Ti-Bi compound TiBi2 (Fddd), (100) face, 8.6 Å thick film; vdW-DF3-opt1 (remark: doubtful: it includes the strain energy of another functional's geometry); γ_surf: 0.91 J/m^2
In3P2As (P63mc), (10-10) surface, 7.3 Å film; PET-OMat-S (machine-learned potential); γ_surf: 0.45 J/m^2
Pd-Ag-Zn compound PdAgZn2 (P4/mmm), (110) face, 4.0 Å thick film; DFT-r2SCAN (remark: doubtful: it includes the strain energy of another functional's geometry); γ_surf: 1.17 J/m^2
Mg-Sc-Ir compound MgSc5Ir4 (P4/mmm), (110) face, 8.9 Å thick film; DFT-r2SCAN; γ_surf: 1.70 J/m^2
MgLa2HfO6 (R-3), (11-20) surface, 11.4 Å film; vdW-DF-C09 (remark: doubtful: it includes the strain energy of another functional's geometry); γ_surf: 1.47 J/m^2
TiNi4P2 (titanium nickel phosphide) (P42/mnm), (001) face, 3.5 Å thick film; DFT-r2SCAN; γ_surf: 1.99 J/m^2
Sc-Pt-In compound Sc2Pt2In (P4/mbm), (100) face, 11.3 Å thick film; DFT (LDA) (remark: doubtful: it includes the strain energy of another functional's geometry); γ_surf: 1.80 J/m^2
Zr3Ti3SiAs2 (P-62m), (10-10) surface, 6.0 Å film; DFT-PBEsol; γ_surf: 2.10 J/m^2
L12 CrPt3 (Pm-3m), (311) surface, 3.5 Å film; DFT-HSE06 (remark: doubtful: it includes the strain energy of another functional's geometry); γ_surf: 1.95 J/m^2
Ag-Zn-Ga compound Ag8Zn2Ga (C2/m), (110) face, 7.8 Å thick film; DFT-HSE06 (remark: doubtful: it includes the strain energy of another functional's geometry); γ_surf: 0.95 J/m^2
CsRb2MgBr5 (cesium rubidium magnesium bromide) (Immm), (100) face, 5.2 Å thick film; DFT-r2SCAN; γ_surf: 0.15 J/m^2
Cs2SrSn2S4 (C2/m), (110) surface, 7.9 Å film; DFT-r2SCAN; γ_surf: 0.20 J/m^2